DFT results

formula & space group & case & functional & remark & result \\
\hline
antimony–iridium neutral-atom pair in isolation & - & most stable electronic state found within the spin-unrestricted approach & scalar-relativistic Hartree-Fock & unlike r2SCAN's & net number of unpaired spins at a separation of 0.45 Å 2; net number of unpaired spins at a separation of 0.6 Å 2; net number of unpaired spins at a separation of 1.4 Å 2; net number of unpaired spins at a separation of 2 Å 2; net number of unpaired spins at a separation of 2.2 Å 4 \\
ring-opening reaction of cyclo[CCCH2CH2CH(O)CH]* to adsorbed CCH2CH2CH(O)CHC over W(110) & - & - & harmonic transition-state theory on rev-vdW-DF2 & this method missed its lab check on barriers & log10(k1/s⁻¹), forward step, T = 200 °C 5.1; log10(k1/s⁻¹), forward step, T = 300 °C 6.5; log10(k1/s⁻¹), forward step, T = 400 °C 7.5; 300 °C reverse rate constant, log10(k/s⁻¹) 2.9 \\
Zn(dmap) adsorbed on Ni(111) & - & dmap: 1-dimethylamino-2-propoxide & rev-vdW-DF2 & - & shortest Zn–Ni bond length between adsorbate and surface 2.32 Å; shortest O–Ni bond length between adsorbate and surface 1.98 Å; d_max(C-C) within the adsorbate 1.53 Å; d(C–O) in the adsorbate 1.44 Å; d(Zn–N) in the adsorbate 2.11 Å; length of the longest C-N bond within the adsorbed species 1.49 Å \\
gas-phase reaction Os(PF3)5 → Os(PF3)4 + PF3 & - & - & ωB97M(2)//PBE0-D3(BJ) & this method missed its lab check & bond-breaking enthalpy at 298 K 222.7 kJ mol⁻¹ \\
gaseous Hguan & - & name: N,N'-diisopropyl-N'',N''-dimethylguanidine & r2SCAN-D4//ωB97X-D3(BJ) & this method's mean absolute error is over its lab check's limit & first vertical ionization energy 7.58 eV \\
Zn-site-doped ZnO (P63mc, [Si]/([Si]+[Zn]) = 6.25%, N_Si = 2.6×10²¹ cm⁻³) & - & non-SOC calculation, ordered array of neutral impurities, host at its undoped r2SCAN lattice constants & TASK on r2SCAN geometries & the same calculation in HSE06 missed its lab check & rigid-band blue shift of the absorption edge of the undoped host at the same electron density 2.733 eV; m*_opt (undoped host, rigid bands, same electron concentration) 0.668 m_e; unscreened plasma energy of the undoped host in the rigid-band approximation at the same electron concentration 3.31 eV \\
N2O on amorphous InGaZnO4 with 6.9 OH/nm² & - & undissociated, 0.86 molecules/nm² & r2SCAN+rVV10 & not checked against measurements; one small patch, and a learned potential made the glass; the surface is metastable, as it has a lower form & adsorbate binding energy Eb (more negative = stronger binding) -0.43 eV \\
SiC & F-43m & C knock-on, E_recoil = 20.6 eV, single run, T = 0 K, N = 184 atoms, CN = 4 (Si), PKA direction [0.17 -1 0.01], 48° off the PKA→Si bond vector, impact parameter b = 0.7 Å to C 4.3 Å ahead & r2SCAN molecular dynamics & - & displacement of the primary knock-on atom from its lattice site at 2.51 fs 0.45 Å; displacement of the primary knock-on atom from its lattice site at 3.17 fs 0.56 Å; displacement of the primary knock-on atom from its lattice site at 5.3 fs 0.89 Å; displacement of the primary knock-on atom from its lattice site at 7.76 fs 1.21 Å; displacement of the primary knock-on atom from its lattice site at 10.54 fs 1.54 Å; displacement of the primary knock-on atom from its lattice site at 16.77 fs 2.19 Å \\
gas-phase SiBrI2 fragmenting into SiI2 and atomic bromine & - & - & ωB97M-V//ωB97X-D3(BJ) & not checked against measurements & bond dissociation energy at 0 K 2.12 eV \\
wurtzite GaN & P63mc & vacancy of Ga next to interstitial H, charge -1, spin 1/2, about C1 symmetry, nucleus: Ga with 4 N at 1.93 to 1.96 Å, 1.93 Å from the atom with the most spin & HSE06 & the isotropic part lacks core polarization & Fermi contact term for ⁶⁹Ga -99.9 MHz; b(⁶⁹Ga) (axial hf term, A∥ = a + 2b) 0.93 MHz \\
free-standing (001) slab of tetragonal (P42/nmc) ZrO2 with 8 cation layers & - & planes indexed using lattice constants 3.6, 3.6, 5.2 Å, after adsorption of 2 H2O on each face of the 26 Å² cell & r2SCAN+rVV10 & not checked against measurements; it may have no barrier to the lower form; sensitive to the arrangement of H; only metastable & magnitude of the vacuum-level step across the film 0.01 eV; ionization potential change ΔI compared with the bare slab (bulk valence band top to vacuum level, both faces averaged) -1.29 eV \\
gas-phase dissociative ionization e⁻ + BMeF → BF + CH3⁺ + 2 e⁻ & - & - & CCSD(T)//ωB97X-D3(BJ) & not checked against measurements & thermodynamic energy threshold E_thr at 0 K 11.79 eV \\
aqueous reaction Si(NH2)2F-NHSiH3 + F⁻ (Si–N cleavage, SiN_x cluster model) & - & associative attack at 1 molar etchant, with 3 more water molecules included explicitly & r2SCAN-D4/SMD//B3LYP-D4 & this method missed its lab check & G(INT3, adduct) − G(separated reactants) at 25 °C 21.3 kJ mol⁻¹; Gibbs free energy of the fourth transition state (H transfer) relative to the separated reactants at 25 °C 33.5 kJ mol⁻¹; Gibbs free energy of the fourth intermediate (adduct) relative to the separated reactants at 25 °C 38.8 kJ mol⁻¹; Gibbs energy change from the separated reactants to the fifth transition state (Si–N bond rupture) at 25 °C 53.4 kJ mol⁻¹; relative free energy of the product complex (PC) at 25 °C, with the sum of the isolated reactants set to zero -16.6 kJ mol⁻¹ \\
Ga2O3 with an amorphous structure & - & Ga atom (neighbours O at 1.93, 1.98, 2.02 and 2.03 Å; nearest metal Ga at 2.72 Å; 1.66 Å from the defect) with the most spin in its sphere at an O vacancy (charge +1; the missing O was bonded to 3 Ga; nearest metals Ga at 1.7 Å, Ga at 1.7 Å, Ga at 2.5 Å, Ga at 3.1 Å and Ga at 3.1 Å) & r2SCAN & not checked against measurements; a learned potential made the glass; this method's Ga and In couplings were 30 to 70% too small in two measured radicals; the isotropic part lacks core polarization; this form is never the stable one in HSE06 & ⁶⁹Ga isotropic hyperfine coupling constant 2095 MHz; principal value of A(⁶⁹Ga) with the smallest magnitude 2041 MHz; ⁶⁹Ga hyperfine coupling Ayy (intermediate-magnitude principal value) 2043 MHz; principal ⁶⁹Ga hyperfine coupling constant of largest magnitude 2201 MHz \\
amorphous In-Ga-Zn oxide (In:Ga:Zn = 2:1:1) & - & O atom (neighbours Zn at 1.91 Å (which has 4 O), In at 2.09 Å (5 O), In at 2.16 Å (6 O), Ga at 2.31 Å (4 O); 2.34 Å from the defect) at an O vacancy (charge 0; the missing O was bonded to 1 In, 1 Ga and 2 Zn; nearest metals In at 1.5 Å, Ga at 1.8 Å, Zn at 1.8 Å, Zn at 2.8 Å and Ga at 3.7 Å) & r2SCAN & such values missed their lab check; a learned potential made the glass & nuclear quadrupole coupling constant C_Q of ¹⁷O 2.05 MHz; η (EFG) 0.77 \\
β-Si3N4(0001) with 6.0 NH2/nm² and 6.0 NH/nm² & - & band of the symmetric Si-C stretch of CH3 bonded to Si (mixed with the rock of CH3 bonded to Si; 2 modes per cell) at the reacting site after the step N-H* + SiMe3(NMe2) → N-SiMe2(NMe2)* + CH4, slab model with a cell area of 1.5 nm² & r2SCAN+rVV10 & such values missed their lab check in r2SCAN+rVV10; the product may have lower forms & harmonic freq. (intensity-weighted avg.) 692 cm^-1 \\